Calculated properties

- Al2ZrN2 in C2/m: r2SCAN+rVV10 volume 11.6 Å3/atom
- cubic perovskite BaMoO3 in Pm-3m, +0.5% uniaxial strain along [001]: LAK volume 13.7 Å3/atom
- AgKO₄Zn₃ in #8, biaxially strained by +0.8% in the (010) plane: DFT-PBEsol volume 13.4 Å3/atom
- BaGaPd in #187: DFT (r2SCAN) volume 27.3 Å3/atom